Calculated properties

## Mg4HgS5 (space group R3m)
PBEsol results
remark: doubtful
average high-frequency dielectric constant: 5.028
directionally averaged lattice thermal conductivity κ$_{L}$ at 300 K: 5.723 W/m-K
κ$_{lat}$ ⊥ c at 300 K: 8.063 W/m-K
lattice thermal conductivity κ$_{L}$ along c at 300 K: 1.044 W/m-K
average lattice thermal conductivity of the isotopically pure crystal at 300 K: 5.884 W/m-K
orientationally averaged refractive index in the long-wavelength limit: 2.242

## KAg$_{2}$BiCl$_{6}$ (space group R$\bar{3}$, no. 148)
r2SCAN results
average high-frequency dielectric constant: 3.070
orientationally averaged refractive index in the long-wavelength limit: 1.752
optical birefringence (extraordinary minus ordinary): -0.250

## bixbyite In2O3 (space group Ia-3), -1.2% biaxial strain in the (001) plane
PBEsol results
remark: doubtful
average high-frequency dielectric constant: 4.859
orientationally averaged refractive index in the long-wavelength limit: 2.204
measured: unstrained In2O3 (Ia-3): electronic permittivity 4.5; unstrained In2O3 (cubic, Tl2O3 type, Ia-3): refractive index 2.08 (at 589.3 nm)

## CdZnSi2P4 (space group I-4)
PBEsol results
average high-frequency dielectric constant: 11.07
orientationally averaged refractive index in the long-wavelength limit: 3.328

## MgCd$_{5}$S$_{4}$Se$_{2}$ (space group Cm, no. 8)
PBEsol results
remark: doubtful
average high-frequency dielectric constant: 6.173
orientationally averaged refractive index in the long-wavelength limit: 2.485

## RbScGeBr$_{5}$Cl (space group P1, no. 1)
r2SCAN results
average high-frequency dielectric constant: 3.415
orientationally averaged refractive index in the long-wavelength limit: 1.848

## Rb2CaI3Cl (space group Immm)
r2SCAN results
average high-frequency dielectric constant: 2.832
orientationally averaged refractive index in the long-wavelength limit: 1.683

## Sr$_{2}$SnS$_{3}$ (space group C2/c, no. 15)
AK13 results
average high-frequency dielectric constant: 5.347
orientationally averaged refractive index in the long-wavelength limit: 2.312

## Ti4Pt4In2BiSb (space group I-4)
r2SCAN results
remark: doubtful
average high-frequency dielectric constant: 20.13
orientationally averaged refractive index in the long-wavelength limit: 4.487

## BiTaO$_{4}$ (space group Cmc2$_{1}$, no. 36)
r2SCAN results
average high-frequency dielectric constant: 5.493
orientationally averaged refractive index in the long-wavelength limit: 2.344

## PtCl₃I (space group C2/m)
r²SCAN+D3(BJ) results
remark: doubtful
average high-frequency dielectric constant: 7.416
orientationally averaged refractive index in the long-wavelength limit: 2.723

## Na$_{2}$Mg$_{2}$SbBi (space group P4mm, no. 99)
PBEsol results
remark: doubtful
average high-frequency dielectric constant: 11.65
directionally averaged lattice thermal conductivity κ$_{L}$ at 300 K: 1.959 W/m-K
κ$_{lat}$ ⊥ c at 300 K: 2.328 W/m-K
lattice thermal conductivity κ$_{L}$ along c at 300 K: 1.221 W/m-K
average lattice thermal conductivity of the isotopically pure crystal at 300 K: 1.999 W/m-K
orientationally averaged refractive index in the long-wavelength limit: 3.413